According to DFT-LDA, an arsenic-for-silicon substitution (As(Si)) in Cu2MgSiS4 (Pmn2_1) (site fraction 1/4) (remark: doubtful) has a net spin moment of the cell of 0.382 μB and a largest spin moment on one atom of 0.037 μB.
At the HSE level, a chromium-for-vanadium substitution (Cr(V)) in SnVS2Se2 (P-3m1) (site fraction 1/4) (remark: doubtful: it includes the strain energy of another functional's geometry) shows a substitution energy of 0.84 eV.
According to GGA-PBEsol, a neutral zinc-on-beryllium antisite defect (Zn(Be)) (site 1 of 2) in beryllium zinc telluride Be2ZnTe3 (Cc) (36 atoms per supercell, pure elements as reference) has a formation energy of 0.01 eV.
At the PET-OMat-S (machine-learned potential) level, Ru2PtNiAl4 intermetallic (Pmm2) shows a volume of 13.4 Å³ per atom.
According to TASK, Ca4GeTe5 (I4) has a hole mass (harmonic mean over directions) of 0.893 m_e.
According to HSE, the (001) surface plane of niobium platinum germanide NbPtGe (Pnma) (d_slab = 15.0 Å) (remark: doubtful: it includes the strain energy of another functional's geometry) has a surface energy of 2.00 J/m².
According to DFT-LDA, the (110) surface of CaY2Au2CuIn3 (Amm2) (7.1 Å film) (remark: doubtful) has a density of states within about 0.2 eV of the Fermi level of 0.542 states/eV per atom.
At the PET-OMAD-S (machine-learned potential) level, SnPbCdZnK4 (Cm) shows a bulk modulus of 14 GPa.